With rev-vdW-DF2, we obtain for chalcopyrite SnBeAs2 a calculated energy gap of 0.65 eV. With GW (G0W0 from r2SCAN), we obtain for CaIn2O4 (calcium indate) (No. 227) (start: r²SCAN) a calculated energy gap of 4.10 eV. In experiments on CaIn2O4 (Pnma), the band gap is 3.2 eV (powder, approximate, RuO2-loaded photocatalyst). With DFT (r2SCAN), we obtain for Ba3Si2As4 (No. 15) a calculated energy gap of 1.04 eV. Calculations on NaAsO2NH (No. 148) with DFT (r2SCAN) yield a calculated energy gap of 4.31 eV. With HSE06+D3, we obtain for Cu2ZnGeTe2S2 (Fmm2) a calculated energy gap of 0.57 eV. Calculations on wolframite indium tantalate (No. 13) (start: r²SCAN) with GW (G0W0 from r2SCAN) yield a calculated energy gap of 5.70 eV. With G0W0 with spin-orbit coupling, we obtain for Sr6HfO8 (Fm-3m) a calculated energy gap of 5.77 eV. Calculations on Hf3Sr2S8 (No. 12) with hybrid DFT (HSE06) yield a calculated energy gap of 2.61 eV. Calculations on WZr15O32 (No. 1) with DFT (r2SCAN) yield a calculated energy gap of 1.39 eV. With HSEsol, we obtain for AlMg2AgTe4 (No. 121) a calculated energy gap of 2.63 eV. Calculations on Bi2TlCs3 (No. 72) with HSE06 with spin-orbit coupling yield a calculated energy gap of 0.09 eV. With hybrid DFT (HSE06), we obtain for MgCs6O4 (No. 186) a calculated energy gap of 2.80 eV. Calculations on AgSbN2 (I-42d) with hybrid DFT (HSE06) yield a calculated energy gap of 0.43 eV. Calculations on ScGeO3 (P-31m) with hybrid DFT (HSE06) yield a calculated energy gap of 4.31 eV. Calculations on Tl2Pb2Te3 (C2/c) with hybrid DFT (HSE06) yield a calculated energy gap of 1.11 eV. With r2SCAN+rVV10, we obtain for RbAg3Te2 (P-1) (no spin) a calculated energy gap of 0.61 eV.